[r²SCAN] amorphous In-Zn-O with In:Zn = 5:1, O atom (bonded to 2 In and 1 Zn; to 3 In without the defect; 1.69 Å from the defect) at interstitial H (charge -1; as a hydroxyl; nearest metals Zn at 2.2 Å, In at 2.3 Å, In at 2.6 Å, In at 2.8 Å and In at 3.4 Å) (remark: such values missed their lab check; a learned potential made the glass; it may ionize in a larger cell; metals trap two of the electrons, and in HSE06 such forms are almost never as stable as charge +1): quadrupole coupling C_Q of ¹⁷O = 4.16 MHz, field-gradient asymmetry η = 0.47
[LAK on r2SCAN geometries] amorphous In-Ga-O with In:Ga = 1:5, O atom (bonded to 3 Ga at 1.81 to 1.94 Å) (the higher in coupling of 2 such), defect-free, melt-quenched sample 3 (remark: such values missed their lab check; a learned potential made the glass): quadrupole coupling C_Q of ¹⁷O = 5.96 MHz
[HSE06 on r2SCAN geometries] amorphous In-Zn-O with In:Zn = 2:1, O atom (bonded to 3 In; 3.99 Å from the defect) at an O vacancy holding one H (charge -1; as H on metal; the missing O was bonded to 3 In; nearest metals In at 1.8 Å, In at 2.0 Å, In at 3.0 Å, In at 3.5 Å and Zn at 3.5 Å) (remark: such values missed their lab check; a learned potential made the glass; it may ionize in a larger cell; metals trap two of the electrons, and in HSE06 such forms are almost never as stable as charge +1; includes a lasting rearrangement of the glass): quadrupole coupling C_Q of ¹⁷O = 5.82 MHz
[LAK on r2SCAN geometries] amorphous Ga-Zn-O with Ga:Zn = 2:1, O atom (bonded to 3 Ga; 3.04 Å from the defect) at interstitial H (charge -1; as H on metal; nearest metals Ga at 1.5 Å, Zn at 2.4 Å, Ga at 2.5 Å, Ga at 2.9 Å and Ga at 3.3 Å) (remark: such values missed their lab check; a learned potential made the glass; usually not the lowest form at this charge; the sign means little, as η is near 1): quadrupole coupling C_Q of ¹⁷O = -5.14 MHz
[r2SCAN with semicore states] amorphous In-Ga-Zn-O (In:Ga:Zn = 2:1:3), O atom (bonded to 1 In and 2 Zn at 1.83 to 2.08 Å), defect-free, melt-quenched sample 7 (remark: such values missed their lab check; a learned potential made the glass): quadrupole coupling C_Q of ¹⁷O = 4.29 MHz
[r²SCAN] amorphous In-Ga-Zn-O (In:Ga:Zn = 5:1:6), O atom (bonded to 1 Ga and 2 Zn; 3.34 Å from the defect) at an O vacancy (charge 0; the missing O was bonded to 4 Zn; nearest metals Zn at 1.5 Å, Zn at 1.6 Å, Zn at 1.7 Å, Zn at 2.9 Å and Zn at 3.2 Å) (remark: such values missed their lab check; a learned potential made the glass): quadrupole coupling C_Q of ¹⁷O = 5.18 MHz, field-gradient asymmetry η = 0.36
[HSE06 on r2SCAN geometries] amorphous Ga-Zn oxide (Ga:Zn = 5:1), O atom (bonded to 2 Ga and 1 Zn; 2.75 Å from the defect) at interstitial H (charge -1; as H on metal; nearest metals Ga at 1.7 Å, Zn at 1.7 Å, Ga at 3.0 Å, Ga at 3.1 Å and Ga at 3.2 Å) (remark: such values missed their lab check; a learned potential made the glass; usually not the lowest form at this charge; includes a lasting rearrangement of the glass): quadrupole coupling C_Q of ¹⁷O = 5.12 MHz
[LAK on r2SCAN geometries] amorphous In-Ga-Zn-O (In:Ga:Zn = 1:3:2), O atom (bonded to 1 In and 2 Ga; 2.84 Å from the defect) at an O vacancy holding one H (charge +1; as H on metal; the missing O was bonded to 2 Ga and 2 Zn; nearest metals Zn at 1.7 Å, Ga at 1.9 Å, Ga at 2.3 Å, Zn at 2.4 Å and Ga at 3.4 Å) (remark: such values missed their lab check; a learned potential made the glass): quadrupole coupling C_Q of ¹⁷O = 4.68 MHz
[r²SCAN] amorphous In-Ga-Zn-O (In:Ga:Zn = 1:4:1), O atom (bonded to 3 Ga; 2.82 Å from the defect) at an O vacancy holding one H (charge +1; as H on metal; the missing O was bonded to 1 In and 2 Ga; nearest metals Ga at 2.0 Å, In at 2.1 Å, Ga at 2.2 Å, Ga at 3.1 Å and In at 3.6 Å) (remark: such values missed their lab check; a learned potential made the glass): quadrupole coupling C_Q of ¹⁷O = 4.56 MHz, field-gradient asymmetry η = 0.40
[r²SCAN] amorphous In-Ga-Zn-O (In:Ga:Zn = 1:3:6), O atom (bonded to 3 Zn; 3.21 Å from the defect) at an O vacancy (charge +2; the missing O was bonded to 4 Zn; nearest metals Zn at 2.4 Å, Zn at 2.8 Å, Zn at 3.0 Å, Zn at 3.1 Å and Ga at 3.6 Å) (remark: such values missed their lab check; a learned potential made the glass; includes a lasting rearrangement of the glass): quadrupole coupling C_Q of ¹⁷O = 5.43 MHz, field-gradient asymmetry η = 0.24
[HSE06 on r2SCAN geometries] amorphous In-Ga-O with In:Ga = 1:2, O atom (bonded to 1 In and 2 Ga; to 1 In and 3 Ga without the defect; 2.28 Å from the defect) at an O vacancy (charge +2; the missing O was bonded to 3 In and 1 Ga; nearest metals Ga at 2.3 Å, In at 2.3 Å, In at 2.4 Å, In at 2.7 Å and Ga at 2.9 Å) (remark: such values missed their lab check; a learned potential made the glass): quadrupole coupling C_Q of ¹⁷O = 6.67 MHz
[r2SCAN with semicore states] amorphous In-Zn-O with In:Zn = 1:3, O atom (bonded to 2 In and 2 Zn at 1.89 to 2.19 Å), defect-free, melt-quenched sample 6 (remark: such values missed their lab check; a learned potential made the glass): quadrupole coupling C_Q of ¹⁷O = 0.64 MHz
[HSE06 on r2SCAN geometries] amorphous In-Ga-Zn-O (In:Ga:Zn = 2:3:1), O atom (bonded to 2 In and 2 Zn; 2.59 Å from the defect) at an O vacancy with one H 2.9 Å away (charge -1; as H on metal; the missing O was bonded to 1 In and 2 Ga; the metals nearest to the vacant site are Ga at 1.4 Å, Ga at 1.6 Å, In at 2.2 Å, Ga at 2.8 Å and Ga at 3.5 Å) (remark: such values missed their lab check; a learned potential made the glass; metals trap two of the electrons, and in HSE06 such forms are almost never as stable as charge +1): quadrupole coupling C_Q of ¹⁷O = 1.17 MHz
[HSE06 on r2SCAN geometries] amorphous In-Ga-O with In:Ga = 1:1, O atom (bonded to 2 In and 2 Ga; 2.88 Å from the defect) at an O vacancy (charge +2; the missing O was bonded to 3 Ga; nearest metals Ga at 2.0 Å, Ga at 2.2 Å, Ga at 2.3 Å, Ga at 3.2 Å and In at 3.5 Å) (remark: such values missed their lab check; a learned potential made the glass): quadrupole coupling C_Q of ¹⁷O = 3.50 MHz
[HSE06 on r2SCAN geometries] amorphous Ga-Zn-O with Ga:Zn = 1:2, O atom (bonded to 2 Ga and 1 Zn; 3.22 Å from the defect) at an O vacancy (charge 0; the missing O was bonded to 1 Ga and 2 Zn; nearest metals Zn at 1.3 Å, Ga at 1.6 Å, Zn at 2.2 Å, Zn at 3.4 Å and Ga at 3.4 Å) (remark: such values missed their lab check; a learned potential made the glass): quadrupole coupling C_Q of ¹⁷O = 5.01 MHz
[r²SCAN] amorphous In-Ga-Zn-O (In:Ga:Zn = 1:1:4), O atom (bonded to 2 In and 2 Zn; 3.35 Å from the defect) at an O vacancy (charge 0; the missing O was bonded to 1 In, 1 Ga and 2 Zn; nearest metals Ga at 1.6 Å, Zn at 1.7 Å, In at 2.1 Å, Zn at 2.6 Å and Ga at 3.3 Å) (remark: such values missed their lab check; a learned potential made the glass; the sign means little, as η is near 1): quadrupole coupling C_Q of ¹⁷O = 2.23 MHz, field-gradient asymmetry η = 0.99